* tetragonal La3Ti2N3O4 (space group I-4m2), at 8 GPa: PBEsol cell length a 3.852 Å, c 20.23 Å, mass per unit volume 6.841 g/cm³, mean nearest-neighbour distance 2.102 Å, shortest N–neighbor distance in the first coordination shell 1.899 Å, maximum first-shell N–neighbour separation r_max 1.930 Å
* rhombohedral MoSiC2 (space group R3m): PBEsol cell length a 3.091 Å, c 16.65 Å, mass per unit volume 5.353 g/cm³, mean nearest-neighbour distance 1.924 Å